r²SCAN+rVV10 run on C14H8N6O4Pb in P2_12_12 finished: splitting of the top two valence bands = 0.00 eV